First-principles data

Task: estimate the PBEsol result for the (100) surface of Hf2CrSi2 (P4/mbm) (16.0 Å film).
Answer: D(E) averaged from about 0.2 eV below to about 0.2 eV above EF 0.551 states/eV per atom, spin polarization around the Fermi energy -14.64 % and maximum local spin moment 2.093 μ_B

Task: estimate the HSE12 result for a La₆AlSb₂(101̄0) slab (P6̄2m) (thickness t = 14.7 Å).
Answer: D(E) averaged from about 0.2 eV below to about 0.2 eV above EF 0.891 states/eV per atom

Task: estimate the PBEsol result for the (100) surface of ScNbSi (I4/mmm) (7.7 Å film).
Answer: D(E) averaged from about 0.2 eV below to about 0.2 eV above EF 1.047 states/eV per atom

Q: What does r²SCAN give for a TaRhP(010) slab (Pnma) (thickness t = 3.7 Å)?
A: The D(E) averaged from about 0.2 eV below to about 0.2 eV above EF is 0.514 states/eV per atom.

Task: estimate the PBEsol result for a Ta₅Cu₄Ge₄(101) slab (I4/m) (thickness t = 6.9 Å).
Answer: D(E) averaged from about 0.2 eV below to about 0.2 eV above EF 0.532 states/eV per atom

Task: estimate the HSE06 result for PdNi₃In₆ (P3m1).
Answer: D(E) averaged from about 0.2 eV below to about 0.2 eV above EF 0.264 states/eV per atom

Task: estimate the BEEF-vdW result for a W₂Mo₈Cr(100) slab (C2/m) (thickness t = 22.9 Å).
Answer: D(E) averaged from about 0.2 eV below to about 0.2 eV above EF 0.739 states/eV per atom

Q: What does SG4 give for a (001) film of Au6Ag5In (about 12 Å thick ({110} on the underlying tetragonal axes)) (remark: doubtful)?
A: The D(E) averaged from about 0.2 eV below to about 0.2 eV above EF is 0.332 states/eV per atom.

Task: estimate the r²SCAN result for a Rh₃Co₇(110) slab (Amm2) (thickness t = 5.8 Å).
Answer: D(E) averaged from about 0.2 eV below to about 0.2 eV above EF 0.650 states/eV per atom, spin polarization around the Fermi energy -54.78 % and maximum local spin moment 2.195 μ_B

Task: estimate the r²SCAN result for a U₂Pt₂In(100) slab (P4/mbm) (thickness t = 7.7 Å) (remark: not the ground state).
Answer: D(E) averaged from about 0.2 eV below to about 0.2 eV above EF 1.153 states/eV per atom, spin polarization around the Fermi energy 41.25 % and maximum local spin moment 2.684 μ_B

Task: estimate the r2SCAN+SOC result for the (111) surface of Rh3Ga (Pm-3m) (13.1 Å film).
Answer: D(E) averaged from about 0.2 eV below to about 0.2 eV above EF 1.156 states/eV per atom

Q: What does HSE06 give for a TaPdZn₂(110) slab (P4/mmm) (thickness t = 4.1 Å) (remark: doubtful: the k-mesh, or the interpolation on it, may be too coarse)?
A: The D(E) averaged from about 0.2 eV below to about 0.2 eV above EF is 0.468 states/eV per atom.

Task: estimate the r²SCAN result for the (100) surface of TaRu2Ge (I4/mmm) (6.2 Å film).
Answer: D(E) averaged from about 0.2 eV below to about 0.2 eV above EF 0.921 states/eV per atom

Q: What does PBEsol give for a UFe₄Sn₂(100) slab (P4₂/mnm) (thickness t = 10.6 Å) (remark: doubtful)?
A: The D(E) averaged from about 0.2 eV below to about 0.2 eV above EF is 0.977 states/eV per atom, the spin polarization around the Fermi energy is -16.70 % and the maximum local spin moment is 2.493 μ_B.

Q: What does HSE06 give for a (100) surface slab of Pd₄AgSn (roughly 8 angstroms thick, using the ordered phase's crystallographic axes)?
A: The D(E) averaged from about 0.2 eV below to about 0.2 eV above EF is 0.301 states/eV per atom.

Task: estimate the HSE12+SOC result for W₃MoCr₂ (P4/mmm).
Answer: D(E) averaged from about 0.2 eV below to about 0.2 eV above EF 0.204 states/eV per atom

Q: What does r2SCAN+D3(BJ)-ATM give for a Mg₂TiAu₃(101) slab (P4/mmm) (thickness t = 9.1 Å)?
A: The D(E) averaged from about 0.2 eV below to about 0.2 eV above EF is 0.508 states/eV per atom and the maximum local spin moment is 1.005 μ_B.

Task: estimate the SG4 result for CaMgCu (P4/nmm).
Answer: D(E) averaged from about 0.2 eV below to about 0.2 eV above EF 0.607 states/eV per atom

Q: What does LDA give for a Ti₂Ta₂Zn(100) slab (Fmmm) (thickness t = 5.2 Å)?
A: The D(E) averaged from about 0.2 eV below to about 0.2 eV above EF is 1.291 states/eV per atom.

Task: estimate the SOGGA result for a (110) surface slab of Ni₂AgSi (thickness t ≈ 8 Å (ordered-cell indices), Au substitution at the outermost Ag sites).
Answer: D(E) averaged from about 0.2 eV below to about 0.2 eV above EF 0.503 states/eV per atom

Q: What does r²SCAN give for the (110) surface of Ti2MoAu (Fm-3m) (6.7 Å film)?
A: The D(E) averaged from about 0.2 eV below to about 0.2 eV above EF is 0.937 states/eV per atom.

Q: What does PBEsol give for an InGa₃(100) slab (I4/mmm) (thickness t = 8.1 Å) (remark: doubtful)?
A: The D(E) averaged from about 0.2 eV below to about 0.2 eV above EF is 0.402 states/eV per atom.

Task: estimate the r²SCAN result for MoNiCu2 (P4mm).
Answer: D(E) averaged from about 0.2 eV below to about 0.2 eV above EF 0.672 states/eV per atom and average Fermi velocity 3.693 10⁵ m/s

Q: What does PBEsol give for a Ti₂Co₂NiSi₄(112̄0) slab (P3̄m1) (thickness t = 7.6 Å)?
A: The D(E) averaged from about 0.2 eV below to about 0.2 eV above EF is 0.663 states/eV per atom.